Computed values

Calculations on MgGaAlGe (Pm) with r2SCAN yield a volume per atom of 18 A^3/atom.